With PBEsol (partly with r²SCAN force constants) + T-matrix and Boltzmann transport, we obtain for oxygen on the antimony site in aluminium antimonide [No. 216] (q = -1, O relaxed off-site, no electron–phonon scattering) (remark: the same calculation in r2SCAN missed its lab check on dopants that give free carriers; the defect's scattering is probably a little low; rough, as it's largely extrapolated to long waves) a phonon thermal conductivity at room temperature and a defect density of 1 × 10²¹ cm⁻³ of 3.69 W/m-K. Calculations on tungsten on the silicon site in zincblende Ge0.5Si0.5 (ordered supercell, q = 0, 2 unpaired spins) with PBEsol (partly with r²SCAN force constants) + T-matrix and Boltzmann transport (remark: the same calculation in r2SCAN missed its lab check; leaves out scattering by the defect's spin or reorientation; from a small supercell, whose images affect the defect strongly; the real, disordered material conducts heat much less well) yield a κ_L at room temperature with 1 × 10¹⁷ defects/cm³ of 106 W/m-K, a κ_lat(300 K) at a defect concentration of 1×10¹⁸ cm⁻³ of 94.8 W/m-K, a lattice thermal conductivity at room temperature for a defect concentration of 1 × 10¹⁹ cm⁻³ of 68.1 W/m-K, a lattice heat conductivity for 1 × 10²⁰ defects per cubic centimetre at room temperature of 32.9 W/m-K and a phonon thermal conductivity at room temperature and a defect density of 1 × 10²¹ cm⁻³ of 11.5 W/m-K. With HSE06 (partly with r²SCAN force constants) + T-matrix and Boltzmann transport, we obtain for Ni on Al's site in α-Al2O3 [R-3c] (charge -1, 2 unpaired electrons, no free-carrier scattering, 1e20 defects/cm³, averaged over directions) (remark: the same calculation in r2SCAN missed its lab check on dopants that give free carriers; the defect's scattering is probably a little low; leaves out scattering by the defect's spin or reorientation) a lattice thermal conductivity at room temperature with defect scattering from force-constant changes only of 35.7 W/m-K. Calculations on arsenic on the oxygen site in B1 magnesium monoxide (charge state +1, 2 unpaired electrons, free-carrier scattering neglected, defect concentration 1 × 10²⁰ cm⁻³) with r²SCAN + T-matrix and Boltzmann transport (remark: this method missed its lab check on dopants that give free carriers; the defect's scattering is probably a little low; leaves out scattering by the defect's spin or reorientation) yield a κ_lat at room temperature with boundary scattering (L = 20 nm) of 14.2 W/m-K, a κ_lat at room temperature with boundary scattering (L = 100 nm) of 20.5 W/m-K and a κ_lat at room temperature with boundary scattering (L = 1000 nm) of 26.7 W/m-K.